## orthorhombic Ti2Fe2Zn [Immm]
r2SCAN meta-GGA results
states at the Fermi level: 0.81 per eV per atom

## tetragonal EuScAs [I4/mmm]
r2SCAN meta-GGA results
absorption of a small sphere in water (400 to 700 nm): 11 μm²/μm³
absorption of a small sphere in water (700 to 1350 nm): 8.6 μm²/μm³

## C4H5DyN2O7S [P21/c]
r²SCAN+rVV10 results
nearest neighbours (O–S): 1.46 Å
nearest neighbours (Dy–O): 2.28 Å

## tetragonal K2SiTe5 [I4/mcm]
r²SCAN+rVV10 results
theoretical least direct gap with spin-orbit coupling: 0.60 eV